Crystal & System & Method & Remark & Ga 1s XPS binding energy shift (initial-state approximation) referenced to the mean of all Ga sites in the defect-free film [eV] & Ga 1s binding energy shift without final-state effects, relative to the same atom in the absence of the defect [eV] \\
\hline
Ga-Zn-O in the amorphous phase (Ga:Zn at. ratio 1:1) & Ga atom (bonded to 4 O; 3.14 Å from the defect) at an O vacancy with one H 2.5 Å away (charge -1; as H on metal; the missing O was bonded to 1 Ga and 2 Zn; the metals nearest to the vacant site are Ga at 1.6 Å, Zn at 1.7 Å, Zn at 2.2 Å, Ga at 2.9 Å and Ga at 3.3 Å) & r2SCAN & not checked against measurements; a learned potential made the glass; metals trap two of the electrons; without the cell's charged background, about 0.2 eV higher per unit of positive charge; with the core hole its sign may differ & -0.18 & -0.11 \\
amorphous Ga$_{2}$O$_{3}$ (a-Ga$_{2}$O$_{3}$) & Ga atom (bonded to 5 O; 2.88 Å from the defect) at interstitial H (charge -1; as H on metal; nearest metals Ga at 1.6 Å, Ga at 1.9 Å, Ga at 2.9 Å, Ga at 3.0 Å and Ga at 3.4 Å) & r2SCAN & not checked against measurements; a learned potential made the glass; usually not the lowest form at this charge; includes a lasting rearrangement of the glass; without the cell's charged background, about 0.2 eV higher per unit of positive charge; with the core hole its sign may differ & -0.55 & 0.09 \\
Ga-Zn-O in the amorphous phase (Ga:Zn at. ratio 1:2) & Ga atom (bonded to 5 O; 3.71 Å from the defect) at interstitial H (charge -1; as a hydroxyl; nearest metals Zn at 2.5 Å, Ga at 2.5 Å, Zn at 2.6 Å, Ga at 2.7 Å and Zn at 2.8 Å) & r2SCAN & not checked against measurements; a learned potential made the glass; it may ionize in a larger cell; metals trap two of the electrons, and in HSE06 such forms are almost never as stable as charge +1; without the cell's charged background, about 0.2 eV higher per unit of positive charge; with the core hole its sign may differ & 0.06 & 0.00 \\
amorphous InGaZnO_x (In/Ga/Zn molar ratio 3/2/1) & Ga atom (neighbours O at 1.86, 1.87, 1.99 and 2.04 Å; H at 1.67 Å; nearest metal Zn at 2.85 Å; 1.67 Å from the defect) at interstitial H (charge -1; as H on metal; nearest metals Ga at 1.7 Å, Zn at 1.7 Å, Ga at 2.4 Å, In at 2.9 Å and In at 2.9 Å) & r2SCAN & not checked against measurements; a learned potential made the glass; usually not the lowest form at this charge; without the cell's charged background, about 0.2 eV higher per unit of positive charge; with the core hole its sign may differ & -0.14 & -0.01 \\
amorphous In-Ga oxide (In:Ga = 1:2) & Ga atom (bonded to 5 O; 2.59 Å from the defect) at an O vacancy holding one H (charge -1; as H on metal; the missing O was bonded to 2 Ga; nearest metals Ga at 1.4 Å, Ga at 1.7 Å, Ga at 2.6 Å, In at 2.9 Å and In at 3.5 Å) & r2SCAN & not checked against measurements; a learned potential made the glass; metals trap two of the electrons, and in HSE06 such forms are almost never as stable as charge +1; without the cell's charged background, about 0.2 eV higher per unit of positive charge; with the core hole its sign may differ & -0.12 & -0.03 \\
Ga-Zn-O in the amorphous phase (Ga:Zn at. ratio 5:1) & Ga atom (bonded to 4 O; to 5 O without the defect; 3.69 Å from the defect) at an O vacancy with one H 3.9 Å away (charge -1; as H on metal; the missing O was bonded to 2 Ga and 2 Zn; the metals nearest to the vacant site are Ga at 1.4 Å, Ga at 1.7 Å, Ga at 2.1 Å, Ga at 3.0 Å and Ga at 3.6 Å) & r2SCAN & not checked against measurements; a learned potential made the glass; metals trap two of the electrons; without the cell's charged background, about 0.2 eV higher per unit of positive charge; with the core hole its sign may differ & 0.42 & 0.23 \\
Ga-Zn-O in the amorphous phase (Ga:Zn at. ratio 2:1) & Ga atom (bonded to 4 O; 2.63 Å from the defect) at interstitial H (charge +1; as a hydroxyl; nearest metals Ga at 2.2 Å, Ga at 2.4 Å, Ga at 2.6 Å, Ga at 3.1 Å and Zn at 3.3 Å) & r2SCAN & not checked against measurements; a learned potential made the glass; without the cell's charged background, about 0.2 eV higher per unit of positive charge; with the core hole its sign may differ & -0.30 & 0.08 \\
amorphous InGaZnO_x (In/Ga/Zn molar ratio 2/3/1) & Ga atom (with a share of the trapped electrons; neighbours O at 1.90, 1.93 and 1.95 Å; nearest metal In at 2.60 Å; 1.97 Å from the defect) at an O vacancy holding one H (charge -1; as H on metal; the missing O was bonded to 1 In, 2 Ga and 1 Zn; nearest metals In at 1.6 Å, Ga at 2.0 Å, Ga at 2.1 Å, Zn at 2.7 Å and Ga at 3.5 Å) & r2SCAN & not checked against measurements; a learned potential made the glass; it may ionize in a larger cell; metals trap two of the electrons, and in HSE06 such forms are almost never as stable as charge +1; without the cell's charged background, about 0.2 eV higher per unit of positive charge; with the core hole its sign may differ & -0.34 & -0.26 \\
In-Ga-O in the amorphous phase (In:Ga at. ratio 1:5) & Ga atom (with a share of the trapped electrons; neighbours O at 1.89, 1.90 and 1.93 Å; nearest metal Ga at 2.56 Å; 1.77 Å from the defect) at an O vacancy (charge 0; the missing O was bonded to 3 Ga; nearest metals Ga at 1.5 Å, Ga at 1.8 Å, Ga at 2.4 Å, Ga at 2.9 Å and In at 3.6 Å) & r2SCAN & not checked against measurements; a learned potential made the glass; with the core hole its sign may differ & -0.24 & -0.13 \\
amorphous InGaZnO$_{4}$ (a-InGaZnO$_{4}$) & Ga atom (bonded to 4 O; 2.81 Å from the defect) at an O vacancy with one H 4.1 Å away (charge -1; as H on metal; the missing O was bonded to 2 Ga and 1 Zn; the metals nearest to the vacant site are In at 2.0 Å, In at 2.1 Å, In at 2.4 Å, Ga at 2.8 Å and Ga at 3.5 Å) & r2SCAN & not checked against measurements; a learned potential made the glass; it may ionize in a larger cell; metals trap two of the electrons, and in HSE06 such forms are almost never as stable as charge +1; without the cell's charged background, about 0.2 eV higher per unit of positive charge; with the core hole its sign may differ & -0.29 & -0.46 \\
amorphous InGaZnO_x (In/Ga/Zn molar ratio 1/2/1) & Ga atom (neighbours O at 1.91, 1.95, 2.00 and 2.06 Å; H at 1.67 Å; nearest metal Zn at 2.90 Å; 1.67 Å from the defect) at an O vacancy holding two H (charge +2; as one H on metal and a hydroxyl; the missing O was bonded to 1 In, 1 Ga and 1 Zn; nearest metals Zn at 1.9 Å, Ga at 2.1 Å, In at 2.9 Å, Ga at 3.3 Å and Ga at 3.3 Å) & r2SCAN & not checked against measurements; a learned potential made the glass; without the cell's charged background, about 0.2 eV higher per unit of positive charge; with the core hole its sign may differ & 0.44 & 0.17 \\
amorphous InGaZnO_x (In/Ga/Zn molar ratio 1/4/1) & Ga atom (bonded to 5 O; 3.37 Å from the defect) at an O vacancy holding one H (charge -1; as H on metal; the missing O was bonded to 1 In and 2 Ga; nearest metals In at 1.8 Å, Ga at 1.8 Å, Ga at 2.4 Å, Ga at 3.2 Å and Ga at 3.3 Å) & r2SCAN & not checked against measurements; a learned potential made the glass; metals trap two of the electrons, and in HSE06 such forms are almost never as stable as charge +1; without the cell's charged background, about 0.2 eV higher per unit of positive charge; with the core hole its sign may differ & -0.19 & 0.17 \\
amorphous InGaZnO_x (In/Ga/Zn molar ratio 5/1/3) & Ga atom (bonded to 5 O; 3.73 Å from the defect) at interstitial H (charge +1; as a hydroxyl; nearest metals In at 2.6 Å, In at 2.6 Å, In at 2.7 Å, In at 2.7 Å and In at 2.8 Å) & r2SCAN & not checked against measurements; a learned potential made the glass; without the cell's charged background, about 0.2 eV higher per unit of positive charge; with the core hole its sign may differ & -0.30 & -0.04 \\
Ga-Zn-O in the amorphous phase (Ga:Zn at. ratio 1:5) & Ga atom (bonded to 4 O; 3.61 Å from the defect) at an O vacancy holding one H (charge +1; as H on metal; the missing O was bonded to 4 Zn; nearest metals Zn at 1.9 Å, Zn at 2.0 Å, Zn at 2.0 Å, Zn at 2.4 Å and Zn at 3.1 Å) & r2SCAN & not checked against measurements; a learned potential made the glass; without the cell's charged background, about 0.2 eV higher per unit of positive charge; with the core hole its sign may differ & 0.20 & -0.09 \\
In-Ga-O in the amorphous phase (In:Ga at. ratio 1:1) & Ga atom (with a share of the trapped electrons; neighbours O at 1.88, 1.96, 2.00 and 2.22 Å; nearest metal In at 2.86 Å; 1.57 Å from the defect) at an O vacancy with one H 2.1 Å away (charge -1; as H on metal; the missing O was bonded to 2 In and 1 Ga; the metals nearest to the vacant site are Ga at 1.6 Å, In at 2.0 Å, In at 2.2 Å, In at 3.7 Å and Ga at 3.7 Å) & r2SCAN & not checked against measurements; a learned potential made the glass; it may ionize in a larger cell; metals trap two of the electrons, and in HSE06 such forms are almost never as stable as charge +1; without the cell's charged background, about 0.2 eV higher per unit of positive charge; with the core hole its sign may differ & -0.19 & -0.11 \\
In-Ga-O in the amorphous phase (In:Ga at. ratio 2:1) & Ga atom (bonded to 5 O; 3.14 Å from the defect) at interstitial H (charge -1; as a hydroxyl; nearest metals In at 2.5 Å, In at 2.6 Å, In at 2.7 Å, Ga at 2.8 Å and Ga at 3.1 Å) & r2SCAN & not checked against measurements; a learned potential made the glass; metals trap two of the electrons, and in HSE06 such forms are almost never as stable as charge +1; includes a lasting rearrangement of the glass; without the cell's charged background, about 0.2 eV higher per unit of positive charge; with the core hole its sign may differ & 0.06 & -0.02 \\
amorphous InGaZnO_x (In/Ga/Zn molar ratio 1/3/6) & Ga atom (bonded to 5 O; to 4 O without the defect; 2.35 Å from the defect) at an O vacancy (charge +2; the missing O was bonded to 1 Ga and 3 Zn; nearest metals Zn at 1.7 Å, Ga at 2.3 Å, Ga at 2.6 Å, Zn at 2.8 Å and Zn at 2.8 Å) & r2SCAN & not checked against measurements; a learned potential made the glass; includes a lasting rearrangement of the glass; without the cell's charged background, about 0.2 eV higher per unit of positive charge; with the core hole its sign may differ & -0.11 & -0.18 \\
amorphous InGaZnO_x (In/Ga/Zn molar ratio 1/1/2) & Ga atom (bonded to 4 O; 3.06 Å from the defect) at interstitial H (charge +1; as a hydroxyl; nearest metals Zn at 2.4 Å, Zn at 2.4 Å, Zn at 2.5 Å, In at 2.7 Å and Zn at 2.8 Å) & r2SCAN & not checked against measurements; a learned potential made the glass; includes a lasting rearrangement of the glass; without the cell's charged background, about 0.2 eV higher per unit of positive charge; with the core hole its sign may differ & 0.01 & 0.30 \\
amorphous In-Ga oxide (In:Ga = 3:1) & Ga atom (bonded to 4 O; to 5 O without the defect; 3.59 Å from the defect) at an O vacancy (charge +2; the missing O was bonded to 2 In and 2 Ga; nearest metals Ga at 2.2 Å, Ga at 2.3 Å, In at 2.3 Å, In at 2.4 Å and Ga at 3.6 Å) & r2SCAN & not checked against measurements; a learned potential made the glass; without the cell's charged background, about 0.2 eV higher per unit of positive charge; with the core hole its sign may differ & 0.05 & 0.09 \\
amorphous InGaZnO_x (In/Ga/Zn molar ratio 10/1/1) & Ga atom (bonded to 4 O; 3.89 Å from the defect) at an O vacancy (charge +2; the missing O was bonded to 4 In; nearest metals In at 2.1 Å, In at 2.4 Å, In at 2.4 Å, In at 2.7 Å and In at 3.6 Å) & r2SCAN & not checked against measurements; a learned potential made the glass; without the cell's charged background, about 0.2 eV higher per unit of positive charge; with the core hole its sign may differ & 0.14 & 0.26 \\